Task: estimate the PBE result for tetragonal CuSnCd2O4 (P4mm, No. 99).
Answer: volume 14.9 Å³ per atom

Task: estimate the PBE result for tetragonal Cd2MgS3 (I-4m2, No. 119).
Answer: volume 25.0 Å³ per atom